DFT results

r²SCAN gives the BaSrBiAt (11-20) surface in R3m (d<sub>slab</sub> = 5.0 Å) an electron affinity (EA) of 2.3 eV.